First-principles data

amorphous ZnSnO3 network, reaction Zn-O + H2O → Zn-OH + H-O of one molecule with one Zn-O bond, at one 2 Å bond picked for a low transition state, with the attacked Zn bonded to 4 O, and the leaving O to 2 Zn and 1 Sn at angles of 97° and 125° to the bond, with the molecule beside it, before it reacts / r2SCAN+rVV10 (remark: a learned potential made the glass; other bonds change too) / distance from the attacked Zn to the leaving O: 1.98 Å / distance from the attacked Zn to the molecule's O: 3.04 Å / distance from the molecule's O to the transferred H: 1.01 Å / distance from the leaving O to the transferred H: 3.49 Å